Computed values

r2SCAN predicts that SrMg2MnH8 in P-3m1 has a largest atomic magnetic moment of 0.75 Bohr magnetons, a magnetisation μ<sub>0M</sub> of 0.00 T and a lowest energy among non-FM spin configurations, referenced to FM of -2 meV per magnetic atom.